Simulation summary

Compound, Case, Method, "Distance from the Gd atom to its nearest neighbour, Se (charge +1) [Å]", Displacement of the Gd atom from the lattice site (charge +1) [Å]
orthorhombic germanium selenide, substitutional gadolinium impurity at the germanium site, r2SCAN+rVV10, 2.89, 0.65